Simulation summary

Task: estimate the harmonic transition-state theory on RPBE//rev-vdW-DF2 result for the reaction AlH(Me-amd)* → Al(Me-amd)* + H* on Al-terminated θ-CuAl2(001) (Me-amd: N,N'-dimethylacetamidinate).
Answer: log10 of the forward rate constant in s⁻¹ (200 °C) 10.0, log10 of the forward rate constant in s⁻¹ (300 °C) 10.7, log10 of the forward rate constant in s⁻¹ (400 °C) 11.2 and log10 of the backward rate constant in s⁻¹ (300 °C, per site at unit coverages) 13.1

Q: What does DFT (r2SCAN) give for Sc-substituted polar orthorhombic ZrO2 with Sc on 6.25% of cation sites and 1.56% of the O sites vacant to compensate it (zero external stress, single Zr30Sc2O63 SQS cell, lowest-lying free (unconstrained) switching path found, 32-f.u. cell) (remark: not checked against measurements; its saddle is one of uniform reversal)?
A: The switching barrier is 28.6 meV per formula unit.

Q: What does DFT (r2SCAN) give for an O atom (neighbours Ga at 1.80 Å (which has 3 O), Zn at 1.97 Å (4 O), In at 2.12 Å (6 O); 2.76 Å from the defect) at an O vacancy holding one H (charge 0; as H on metal; the missing O was bonded to 2 In, 1 Ga and 1 Zn; nearest metals Zn at 2.1 Å, In at 2.2 Å, In at 2.2 Å, Ga at 2.2 Å and Zn at 3.4 Å) in a-InGaZnO (In:Ga:Zn = 2:1:3) (remark: not checked against measurements; a learned potential made the glass; this form is never the stable one in HSE06)?
A: The isotropic ¹⁷O hyperfine coupling is -11.5 MHz, the principal ¹⁷O hyperfine value (smallest in size) is -2.5 MHz, the principal ¹⁷O hyperfine value (middle in size) is -2.8 MHz and the principal ¹⁷O hyperfine value (largest in size) is -29.2 MHz.

Q: What does r2SCAN+rVV10 give for yttrium and niobium co-doped tetragonal-phase ZrO2 (P42/nmc), at 6.25% and 6.25% of cation sites, respectively (polar-phase (001) in-plane lattice, ε∥ = 0%, this phase in its lowest-energy epitaxial orientation, single quasirandom Zr28Y2Nb2O64 supercell)?
A: The effective coordination number of Y is 7.6, the mean bond length of Y is 2.307 Å, the effective coordination number of Zr is 6.4, the mean bond length of Zr is 2.146 Å, the effective coordination number of Nb is 4.4 and the mean bond length of Nb is 1.926 Å.

Task: estimate the scalar-relativistic r2SCAN result for the Cr–Hg pair (neutral atoms, isolated) (state: lowest found, ratio: interaction energy / unscreened nuclear repulsion energy) (remark: not checked against measurements).
Answer: screening function (2.2 Å apart) 6.89e-05, screening function (2.4 Å apart) 4.67e-06 and screening function (2.6 Å apart) -2.35e-05

Task: estimate the one-shot HSE06 on r2SCAN+rVV10 orbitals and geometries result for a free-standing (100) slab of polar orthorhombic (Pca21) HfO2 with 8 cation layers (polar axis: c, surface substitution: one O by 2 F, substitutions per face: 2, cell area: 25 Å²) (remark: not checked against measurements; the k-mesh can miss a band edge).
Answer: electron affinity (from the bulk band edge, mean of both faces) 3.98 eV

Task: estimate the rev-vdW-DF2 result for CH3C(C)NC(CH3)NC(CH2)CH2 on Cu(111) (remark: this method missed its lab check).
Answer: formation energy (against CH4(g), NH3(g) and H2(g)) 10.43 eV

Task: estimate the ωB97X-D3(BJ) result for gaseous ZnEtBr⁺ (doublet, cation of: bromo(ethyl)zinc).
Answer: zero-point energy 1.711 eV

Q: What does PBE0-D3(BJ)//ωB97X-D3(BJ) give for the gas-phase dissociative electron attachment e⁻ + SnMe3(SMe) → SnMe2(SMe)⁻ + CH3 (remark: not checked against measurements)?
A: The thermochemical threshold energy at 0 K is 0.86 eV.

Q: What does r2SCAN on HSE06 geometries give for the point defect Ta_i in 4H-silicon carbide (4H polytype, charge 0, spin 1/2, about C3v symmetry, nucleus: Si with 4 C at 1.78 to 2.01 Å and 1 Ta at 2.25 Å, 2.25 Å from the atom with the most spin, mean of 3 alike)?
A: The net spin on the atom (in its Voronoi cell) is 0.022 electrons.

Q: What does r2SCAN+rVV10 give for a single Co adatom on Ag(111) (unreacted with the surface) (remark: this method missed its lab check)?
A: The binding energy against the free atom (positive if bound) is 2.61 eV.

Task: estimate the rev-vdW-DF2//PBE0-D3(BJ) result for the gas-phase reaction WOI4 → WI4 + O (remark: not checked against measurements).
Answer: reaction enthalpy at 298 K 619.9 kJ/mol

Q: What does hybrid DFT (HSE06) give for O-substituted h-BN monolayer with an adjacent V_N, O on the B sublattice, free-standing (remark: the same atoms are lower as another defect; the conduction band edge is a weakly bound state; a charge is only barely stable; such values missed their lab check)?
A: The transition level below conduction band (+1/0) is 5.58 eV.

Task: estimate the RPBE-D3//r2SCAN+rVV10 result for Mo(NMe2)4 adsorbed on hydroxylated anatase TiO2(001), with 4.7 terminal OH per nm² (not dissociated, surface concentration 0.78E14 cm-2) (remark: not checked against measurements; the gap nearly closes, so it's sensitive to the cell and method; the real surface's reconstruction is left out).
Answer: adsorption energy (negative if bound) -1.01 eV

Q: What does scalar-relativistic LDA give for the Sn–Hf pair (neutral atoms, isolated) (lowest-energy state found, with respect to the isolated atoms) (remark: not checked against measurements)?
A: The interaction energy (0.9 Å apart) is 425.5 eV and the interaction energy (1 Å apart) is 268.0 eV.

Q: What does r2SCAN+rVV10//rev-vdW-DF2 give for the reaction Rh(acac)3* → Rh(CH3C(O)CHC(CH2)O)(acac)2* + H* on Rh(111) precovered with 5.7 CO per nm² (1.57 nm² cell, acac: acetylacetonate) (remark: the same calculation in rev-vdW-DF2 missed its lab check on clean surfaces' barriers; the slab's lower magnetic state isn't used)?
A: The activation barrier from the adsorbed reactant is 0.31 eV and the energy of the transition state less that on the clean surface, both relative to the gas is -0.22 eV.

Task: estimate the r2SCAN ΔSCF on r2SCAN+rVV10 geometries result for a Mo atom (bonded to O and 4 Cl, and to O of the surface) of intact adsorbed MoOCl4 on Ru(0001)-(2×2) with 0.25 ML of O in hcp sites (surface coverage 0.99 nm⁻²) (remark: its lab check passed, but had no case like this; its calibration, in a metal, may not carry over; at best metastable, as a reacted form is lower; less sure for a transition metal in a compound).
Answer: core-level Mo 3d5/2 binding energy (from the Fermi level, calibrated to one measured line) 229.69 eV

Task: estimate the r2SCAN+rVV10 result for ruthenium cluster containing 3 atoms on alpha-cristobalite SiO2(101), single silanol density 4.9 per nm² (adsorbed without reacting with the surface) (remark: this method missed its lab check; may include a change of the surface itself; rests on an intact structure that is metastable against reacting with the surface; the flat form isn't level).
Answer: energy of the heaped or upright form less the flat-lying form -0.27 eV

Q: What does HSE06-D3//r2SCAN+rVV10 give for OH adsorbed on amorphous Si2N2O with 1.7 NH2, 3.4 OH and 3.4 NH per nm² (coverage 0.85 per nm², intact) (remark: not checked against measurements; one small patch, and a learned potential made the glass; the surface is metastable, as it has a lower form; a bond of the surface opens)?
A: The adsorption energy (negative if bound) is -2.21 eV.

Task: estimate the r2SCAN+rVV10 result for the reaction Si-O + H2O → Si-OH + H-O of one molecule with one Si-O bond in non-crystalline MgSiO3 (at one 1.6 Å bond of the attacked SiO4 unit, selected for low transition-state energy, the leaving O bound to 1 Si and 3 Mg at 116°, 118° and 139° from the bond) (remark: not checked against measurements; a learned potential made the glass; other bonds change too; the search is unsure in glasses with a metal; counted from a lower form of the glass).
Answer: energy of the molecule beside the bond before it reacts (relative to the free gas and the empty glass) -1.22 eV

Task: estimate the HSE06 ΔSCF on r2SCAN geometries result for a Ga atom (with a share of the trapped electrons; neighbours O at 1.82, 1.90 and 1.95 Å; nearest metal In at 2.71 Å; 1.67 Å from the defect) at an O vacancy (charge 0; the missing O was bonded to 1 In and 2 Ga; nearest metals In at 1.5 Å, Ga at 1.7 Å, Ga at 2.8 Å, Zn at 3.2 Å and Zn at 3.3 Å) in a-InGaZnO (In:Ga:Zn = 2:1:1) (remark: not checked against measurements; a learned potential made the glass).
Answer: core-level Ga 2p binding-energy shift (relative to its element's mean in the defect-free film) -0.33 eV

Task: estimate the HSE06 (relaxed in HSE06) result for N on O's site in amorphous In-Ga-Zn oxide (In:Ga:Zn = 1:1:2) (at an O site originally bonded to Ga at 1.90 Å, Zn at 2.08 Å, In at 2.09 Å, Zn at 2.25 Å) (remark: a learned potential made the glass; not checked against measurements, and a related check on crystals missed; the RPA puts such levels lower in energy; one site in one model).
Answer: transition level below conduction band (+1/-1) 1.53 eV

Task: estimate the DFT (r2SCAN) result for nitrogen on the oxygen site with added hydrogen near the interface of a-HfO2 on a-InGaZn4O7 (at a depth of 6.7 Å in amorphous InGaZn4O7 from interface 1) (remark: one site in one model; the glass itself may hold the carrier; the passivant doesn't stay bonded at the defect; includes a wider rearrangement of the stack; its depth differs with its charge; the same calculation in HSE06 missed its lab check).
Answer: transition level above valence band of amorphous InGaZn4O7 (+4/+3) 0.31 eV and transition level above valence band of amorphous InGaZn4O7 (+3/0) 0.52 eV

Q: What does hybrid DFT (HSE06) give for S on O's site in monoclinic ZrO2 in P21/c (on the O site with 3 Zr neighbours at a mean 2.09 Å, net spin 1 μB at charge +5 and 0 μB at charge +4, in a metastable form at charge +4) (remark: it has rearranged away from the named sites; one charge is never the lowest (negative U); an unsure charge correction; the host also self-traps holes; such energies were too low in their lab check)?
A: The vertical photoionization energy (hole release from charge +5) is 1.76 eV.

Q: What does PBEsol ΔSCF on r2SCAN+rVV10 geometries give for a surface Si atom (bonded to 3 Si, and to O of the adsorbate; 0.3 Å below the adsorbate-free surface's top heavy atom) beside reacted WOCl4 (split into Cl2OW (on Si) and 2 × Cl (on Si)) on clean Si(100)-p(2×2) surface with asymmetric dimers (surface coverage 0.85 nm⁻²) (remark: its lab check passed, but had no case like this; other products may be lower)?
A: The core-level Si 2p3/2 binding energy (from the vacuum level of the adsorbate-free surface, calibrated to one measured line) is 105.50 eV and the core-level Si 2p3/2 binding-energy shift (relative to the substrate's own line) is 1.16 eV.

Task: estimate the r2SCAN+rVV10 result for an isolated Re atom on free-standing Stone-Wales-defected graphene (remark: this method missed its lab check).
Answer: energy relative to bulk Re (at its deepest site) 5.08 eV, energy relative to bulk Re (at the transition state for passing through) 8.42 eV, energy relative to an adatom on the pristine sheet (at its deepest site) -2.72 eV and energy relative to an adatom on the pristine sheet (at the transition state for passing through) 0.62 eV

Task: estimate the ωB97M-V/C-PCM//B3LYP-D4 with no outer waters result for the aqueous half-reaction [SnCl4(OH)2]²⁻ + 2 H⁺ + 2 e⁻ ⇌ [SnCl4]²⁻ + 2 H2O (remark: the same calculation in ωB97M-V/SMD missed its lab check).
Answer: standard reduction potential vs SHE 0.36 V

Task: estimate the transition-state theory on r2SCAN+rVV10 result for the reaction Zr(NMe2)4 → C8H23N4Zr* + H* (by C-H scission; Zr(NMe2)4 = tetrakis(dimethylamido)zirconium) at a full inhibitor layer of aniline (bound by aniline → C6H6N* + ½ H2; 2.0 per nm²) on bare tungsten(110) (in-plane cell area 1.48 nm², pressure of the gas 10 Pa) (remark: not checked against measurements; with estimated vibrations).
Answer: log10 of the reverse rate constant in s⁻¹ (250 °C) 3.5 and log10 of the reaction probability per collision (250 °C) -5.3

Q: What does LAK give for tetragonal CuZr2 (geometry optimized at the r²SCAN level) (remark: the lattice has imaginary phonons at 295 K in one or more functionals)?
A: The product ρλ of resistivity and mean free path (constant mean free path, along a) is 14.7 ×10⁻¹⁶ Ω m², the product ρλ of resistivity and mean free path (constant mean free path, along c) is 25.5 ×10⁻¹⁶ Ω m² and the product ρλ of resistivity and mean free path (constant mean free path, from the conductivity's mean over directions) is 17.1 ×10⁻¹⁶ Ω m².

Task: estimate the optB88-vdW//rev-vdW-DF2 result for the reaction PF* → F* + P* on Si-terminated PtSi(011) (axes b < a < c) (remark: the same calculation in rev-vdW-DF2 missed its lab check).
Answer: activation barrier from the adsorbed reactant 0.34 eV

Task: estimate the r2SCAN-D4//PBE0-D3(BJ) result for the gas-phase reaction BH2(OH) → BH + H2O (remark: not checked against measurements; the saddle lies below the separated products; the program warned about an electronic state).
Answer: activation enthalpy at 298 K (one step) 467.0 kJ/mol

Task: estimate the r2SCAN+rVV10 result for Ru_1 on clean TaC(100) (adsorbed without reacting with the surface) (remark: this method missed its lab check).
Answer: binding energy against the free atom (positive if bound) 4.61 eV